First-principles data

HSE06 gives BeAsP (space group #15) a magnetic moment of 0.00 Bohr magnetons per atom.
r2SCAN predicts that GaMgLuO4 (space group #160) has a magnetic moment of 0.00 Bohr magnetons per atom.
r²SCAN+rVV10 gives Ag4CuI5 (space group C2/m) a magnetic moment of 0.00 Bohr magnetons per atom.
r2SCAN gives TiZrB4 (space group #191) a magnetic moment of 0.00 Bohr magnetons per atom.